compound & symmetry & system & functional & remark & result \\
\hline
oxidation of the Si–Si bond in the silicon cluster model SiH(SiH3)2–SiH3 by aqueous peracetic acid & - & +3 explicit H2O, 1 M etchant, 1-step oxidation & DLPNO-CCSD(T)/CBS//B3LYP-D4 plus ωB97M-V/SMD solvation & this method missed its lab check & free energy of activation ΔG_act (25 °C, max. rise from reactants or any prior minimum) 110.8 kJ mol⁻¹; common logarithm of the transition-state theory (TST) rate per bond per second in 1 molar etchant at 25 °C -6.6 \\
Ti,C-codoped wurtzite Al0.67Sc0.33N with 4.17% of the cation sites occupied by Ti and 4.17% of the anion sites by C & - & zero stress, single Al30Sc16Ti2C2N46 SQS, homogeneous polarization switching via the nonpolar h-BN-like phase & r2SCAN & the same calculation in r2SCAN+rVV10 missed its lab check; real films switch at far lower fields & forward intrinsic coercive field (maximum-slope estimate from the switching path) 12.5 MV/cm; ideal coercive field from the steepest point of the switching energy profile, backward 11.2 MV/cm \\
a-InGaO (In:Ga = 1:1) & - & In atom (bonded to 6 O at 2.13 to 2.24 Å), melt-quench model no. 1, without defects & r2SCAN & such values missed their lab check, which had only other elements; a learned potential made the glass & ¹¹⁵In NMR quadrupolar coupling parameter C_Q -63 MHz; EFG tensor asymmetry 0.84 \\
adsorbed Mo(CH2CHCHCH2) on Mo(110) & - & - & rev-vdW-DF2 & - & largest C-H bond length inside the adsorbate 1.15 Å \\
Cl-terminated Si0.5Ge0.5(100)-(2×1) (one Cl per dimer atom) & - & one impact of a neutral 25 eV Ar atom, incident along the normal, on a line that passes 0.53 Å from Cl 2.0 Å above the top and 1.22 Å from Ge at the top, slab at 0 K, depths below the host's highest atom, negative above it & r²SCAN molecular dynamics & one trajectory, not a mean & projectile kinetic energy E_k at time 43.2 fs 5.38 eV; projectile kinetic energy E_k at time 55.9 fs 5.06 eV; projectile kinetic energy E_k at time 87.9 fs 3.46 eV; projectile kinetic energy E_k at time 118.9 fs 3.59 eV; projectile kinetic energy E_k at time 133.9 fs 3.61 eV; projectile kinetic energy E_k at time 163.9 fs 3.65 eV \\
bare W(110) & - & reaction [S]* + HfCl4 → Cl* + [S]HfCl3* at a full inhibitor layer of butanethiol (bound by BuSH → C4H9* + S* + ½ H2; 2.7 per nm²), 1.48 nm² cell & r²SCAN+rVV10 & an unconfirmed saddle & Bader charge of the reacting W atom at the transition state 0.29 e; Bader charge of the reacting S atom at the transition state -1.08 e; Bader charge of the reacting Hf atom at the transition state 2.34 e; Bader charge of the reacting Cl atom at the transition state -0.64 e \\
Ba-doped antipolar orthorhombic Pbca ZrO2 with 3.12% Ba on the cation sites and 1.56% charge-compensating O vacancies on the O sites & - & film constrained in plane to the (001) net of the polar phase, biaxially strained by 0%, own lowest-energy orientation, alloy modeled by one Zr31BaO63 SQS & r²SCAN+rVV10 & - & effective coordination number (ECN) of Ba 7.2; average length of bonds to Ba 2.621 Å; effective coordination number (ECN) of Zr 6.7; average length of bonds to Zr 2.148 Å; effective coordination number (ECN) of O 3.3; average length of bonds to O 2.147 Å \\
oxygen vacancy in amorphous mixed In–Zn oxide, metal ratio In:Zn = 1:3 & - & 153-atom model no. 2 & DD-PBE0 & a learned potential made the glass; not checked against measurements & minimax barrier for long-range diffusion starting at the lowest-energy site, charge state +2 1.55 eV \\
reorganized amorphous SiO2 surface with F after removal of 4.1 O/nm² and addition of 2 F in place of each & - & removal of one surface atom as SiF4(g), 1.45 nm² supercell & HSE06//r²SCAN+rVV10 & not checked against measurements; a rebuilt layer, which a real surface needn't reach; an upper bound; one patch of a glass that a learned potential made & energy cost of removal at the easiest site found, with any ligands abstracted from the surface 0.57 eV \\
amorphous MgAl2O4 & - & reaction Mg-O + H2O → Mg-OH + H-O of one molecule with one Mg-O bond, lowest found in a search over such bonds & rev-vdW-DF2 on r²SCAN+rVV10 geometries & barely checked against measurements; a learned potential made the glass; probably about 0.2 eV too low, to judge by coupled cluster on molecules; the search is unsure in glasses with a metal; the molecule may have easier ways to react & TS energy (relative to the isolated molecule and bare glass) -0.31 eV \\
aqueous [ScF5(H2O)]²⁻ & - & octahedral, singlet & B3LYP-D4/C-PCM with no outer waters & - & highest normal-mode frequency (harmonic) 3838 cm-1 \\
hydroxylated wurtzite ZnO(0001) with 5.6×10¹⁴ cm⁻² bridging OH groups & - & reaction O-H* + SnBr4 → O-SnBr3* + HBr (first ligand exchange), 1.08 nm² supercell & RPBE//r²SCAN+rVV10 & r2SCAN+rVV10 missed its lab check on barriers; a higher saddle may lie on the way; the polar slab has an unscreened field; the saddle covers only a later part of the step; the saddle may be that of another motion & activation barrier relative to the adsorbed state 2.17 eV; ΔE‡ measured from the infinitely separated reactants 1.03 eV; reverse activation energy from the adsorbed products 0.09 eV; ΔE‡_overall, largest rise from any state to a subsequent one, desorption step included 2.17 eV \\
InAs & F-43m & slip by 1/2[1-10] on (110) & r2SCAN & not checked against measurements & unstable SFE with both in-plane and out-of-plane relaxation 1016 mJ/m²; normalized displacement at the GSFE curve maximum, with sideways relaxation also allowed 0.5 \\
bare Si(100) in the p(2×2) buckled-dimer reconstruction & - & surface Si atom (bonded to 3 Si, and to Si of the adsorbate; 0.4 Å below the adsorbate-free surface's top heavy atom) beside intact adsorbed SiH2(NMe2)2, adsorbed at a surface density of 0.85 × 10¹⁴ per cm² & HSE06 ΔSCF on r²SCAN+rVV10 geometries & its lab check passed, but had no case like this; partly dissociated, with a bond stretched by over 18% & binding energy E_b of the silicon 2p3/2 level with respect to the vacuum level of the surface without adsorbates (calibrated to one measured line) 104.26 eV; XPS chemical shift of Si 2p3/2 from the substrate component -0.04 eV \\
gas-phase reaction ZnH(vinyl) → Zn + C2H4 & - & - & transition-state theory on r²SCAN-D4//PBE0-D3(BJ) & not checked against measurements & log10 of the high-pressure-limit unimolecular rate constant k∞ in s⁻¹ at 200 °C -18.3; log10 of the high-pressure-limit unimolecular rate constant k∞ in s⁻¹ at 300 °C -12.7; log10 of the high-pressure-limit unimolecular rate constant k∞ in s⁻¹ at 400 °C -8.7 \\
cubic BN & - & Ge_B center & HSE06 & - & d_NN(Ge–N) at q = +1 1.75 Å; Ge dopant offset from the lattice site at q = +1 0.00 Å \\
gas-phase ion-pair formation e⁻ + GaBr3(NHMe2) → GaBr3⁻ + HNMe2⁺ + e⁻ & - & - & ωB97M-V//ωB97X-D3(BJ) & not checked against measurements & thermochemical onset at 0 K 7.70 eV \\
aqueous reaction Si(OH)2NH(SiH2NH)2 (ring cluster model of silicon nitride) + HF with Si–N cleavage at Si(OH)2-NH & - & 3 extra explicit H2O, [etchant] = 1 M, associative pathway & B3LYP-D4/C-PCM & this method missed its lab check; ωB97M-V's Si-N barriers are far below those from measured etch rates & Gibbs free energy rise ΔG (25 °C, between the two barrier-defining points of ωB97M-V) 44.7 kJ mol⁻¹ \\
pristine Mo(110) compared with an amorphous Si3N4 surface carrying 4.3 NH2 and 4.3 NH groups per nm² & - & initial uptake of tricarbonyl(cycloheptatriene)molybdenum after the inhibitor 3-hexyne (100 Pa; a layer with a one-molecule gap in each cell wherever it stays), under 10 Pa of precursor & transition-state theory on optB88-vdW//r²SCAN+rVV10 (no better than guessing on published processes) & r2SCAN+rVV10 missed its lab check on sticking probabilities; first steps on ideal surfaces, not a film's selectivity; one patch of a glass that a learned potential made; the slab has a lower form; this approach missed its lab check on selectivity; uptake on Mo(110) is rough & log10 of the uptake rate ratio of Mo(110) to Si3N4 at 150 °C 12.3; log10 of the uptake rate ratio of Mo(110) to Si3N4 at 250 °C 11.0; log10 of the uptake rate ratio of Mo(110) to Si3N4 at 350 °C 9.8 \\
aminated monoclinic HfO2(001), with 3.8 bridging NH2 and 3.8 bridging OH per nm² & - & reaction N-H* + Hf(NMe2)4 → N-Hf(NMe2)3* + HNMe2 (first ligand exchange), 1.06 nm² supercell & RPBE//r²SCAN+rVV10 & r2SCAN+rVV10 missed its lab check on barriers & activation barrier relative to the adsorbed state 0.53 eV; ΔE‡ measured from the infinitely separated reactants 2.64 eV; reverse activation energy from the adsorbed products 0.75 eV; ΔE‡_overall, largest rise from any state to a subsequent one, desorption step included 2.64 eV \\
bcc W(110) / one sheet of 2H-MoS2 / bcc W(110) junction & - & stack given bottom to top, 6:5:6 coincidence cells, strain up to 1.2%, sequential in-plane rotations 19° then 19° of the close-packed rows relative to the layer below, sheet referenced to its zigzag rows & r²SCAN+rVV10 & an idealized interface & interlayer spacing (between the lower W and the 2H-MoS2) 2.20 Å; shortest W-S distance (between the lower W and the 2H-MoS2) 2.43 Å; shortest W-Mo distance (between the lower W and the 2H-MoS2) 3.60 Å \\
slab model of the orthorhombic Pca21 Hf0.5Zr0.5O2 (110) surface (free-standing, 8 cation layers) & - & clean slab, biaxial strain of -1.5%, polar axis along c, alternating Hf/Zr layers & r²SCAN+rVV10 & not checked against measurements & fraction of the bulk polar displacement present at the slab centre, along the bulk polar direction 96 %; in-plane polar displacement of cations relative to anions at the film centre (magnitude) 0.292 Å; magnitude of the out-of-plane cation off-centering relative to the anions at the slab center 0.000 Å \\
C at the Ru(0001)/Si-terminated 3C-SiC(111) coincidence interface & - & solute coverage 1 atom per 0.76 nm², 4:3 coincidence cell, 30° rotation, SiC strained 1.4% and 1.4% & RPBE & not checked against measurements; an idealized interface, with no sites tried inside the SiC & solute binding energy at the most stable site relative to an interstitial site in bulk Ru, negative if bound -0.58 eV \\
Zr7P4 & C2/m & - & rev-vdW-DF2 & not checked against measurements & E_form (from solid Zr and black phosphorus) -1.22 eV atom⁻¹ \\